Computed values

tetragonal copper iron selenide (CuFeSe2) (No. 111), Mg_{Cu} defect (6-fold site), 1 in 8 by r2SCAN => maximum site-projected spin moment 3.470 Bohr magnetons
MnGe4Se5, (100)-oriented film, about 9 Å thick, with Sn for the outermost Ge by r2SCAN => maximum site-projected spin moment 4.370 Bohr magnetons
TiIrCoSi (F-43m), (110) surface, 8.3 Å film by HSE12s (remark: not the ground state; doubtful) => maximum site-projected spin moment 1.875 Bohr magnetons
rhombohedral AlRuLa2O6 (No. 148), (11-20) facet, 5.5 Å film by r2SCAN+D3(BJ)-ATM => maximum site-projected spin moment 1.807 Bohr magnetons